First-principles data

Task: estimate the r²SCANh result for ordered Ca$_2$Sn$_{0.75}$Ge$_{0.25}$P$_2$ (P1, no. 1).
Answer: calculated VBM–CBM gap 1.10 eV

Task: estimate the PBEsol+SOC result for Sr$_2$CoPO$_6$ (Fm$\bar{3}$m, no. 225).
Answer: mean density of states in a window of roughly ±0.2 eV centred on E$_F$ 0.381 states/eV per atom, largest single-site spin moment (m$_{max}$) 2.808 Bohr magnetons and largest single-atom μ$_{orb}$ (magnitude) 0.128 Bohr magnetons

Q: What does r2SCAN give for ThFe$_2$Si$_2$ (I4/mmm, no. 139) (-2.4% uniaxial strain along [100]) (remark: without LO-TO splitting)?
A: The highest phonon wavenumber at q = 0 (without LO–TO splitting) is 437 cm-1.

Q: What does MACE-MPA-0 (machine-learned potential) give for Co$_2$Pt$_2$Cu$_3$ (R3m, no. 160)?
A: The volume is 13.1 A^3/atom.

Task: estimate the PBEsol result for Sn$_7$Si$_2$C$_3$ (P3m1, no. 156).
Answer: reflectance at 589 nm 72.49 %, real refractive index (589 nm) 1.986, extinction coefficient k at 589 nm 4.467, real refractive index (193 nm) 1.283 and extinction coefficient k at 193 nm 2.068

Task: estimate the PBEsol result for ordered Hg$_{0.4}$Zn$_{0.6}$Se$_{0.4}$S$_{0.2}$Te$_{0.4}$ (P1, no. 1) (Cm order with 54% unlike pairs).
Answer: volume 26.2 A^3/atom

Task: estimate the PET-OMat-S (machine-learned potential) result for MgCd$_5$S$_2$Te$_4$ (P3m1, no. 156).
Answer: E$_{form}$ -0.57 eV per atom

Task: estimate the HISS result for Au3Zn8 (C2/m).
Answer: mean density of states in a window of roughly ±0.4 eV centred on E$_F$ 0.163 states/eV per atom